Computed values

1. trigonal W₂Mo₂SSe₇ (P3m1): PBE+D3(BJ) lattice constant a 3.263 Å, lattice constant c 25.34 Å, density 8.133 g/cm³, mean distance to the nearest neighbour 2.511 Å, shortest distance from S to its first shell of neighbours 2.417 Å, longest distance from S to its first shell of neighbours 2.417 Å